Formula, Symmetry, System, Theory, Remark, Result
"hydroxylated α-cristobalite SiO2(101) (single silanols, 4.9 OH/nm²)", -, "band of the bend of SH bonded to Hf (mixed with the torsion of OH bonded to Si; one mode per cell) at the reacting site after the step O-HfBr3* + H2S → O-HfBr2(SH)* + HBr (earlier: HfBr4 binds at O-H and loses Br as HBr), 1.6 nm² cell", HSE06-D3(BJ), such values missed their lab check in r2SCAN+rVV10; the product may have lower forms, harmonic wavenumber 620 cm-1
monoclinic hafnium oxide, "P21/c, no. 14", "nearest-neighbor Lu(Hf)–Ti(Hf) pair, charge 0, spin 1/2, about C1 symmetry, nucleus: Lu with 7 O at 2.14 to 2.33 Å, part of the defect, 3.91 Å from the atom with the most spin", DD-PBE0 on HSE06 geometries, the isotropic part lacks core polarization, isotropic ¹⁷⁵Lu hyperfine coupling a -3.90 MHz; axial ¹⁷⁵Lu hyperfine coupling b (A∥ = a + 2b) 0.17 MHz